DFT-PBEsol predicts that Ga4CO4 (I-4) (remark: doubtful) has a hole eff. mass (directional harmonic avg.) of 0.969 mₑ.
DFT-r2SCAN predicts that K2PtSe2 (Cmc21) has a min. optical phonon freq. at Γ (imag. as negative) of 17.03 cm^-1, an ε∞ (isotropic average) of 5.354 and a directionally averaged long-wavelength refractive index of 2.314.
DFT-PBEsol gives Zn3SO2 (Pm) a formation energy per atom of -1.16 eV atom⁻¹.
PET-OMat-S (machine-learned potential) predicts that InAlP2 (I-42d) ((001)-plane biaxial strain: +3%) has a strain energy per atom of 13.13 meV per atom and an average of the two in-plane principal stresses (tension taken as positive) of 2.926 GPa.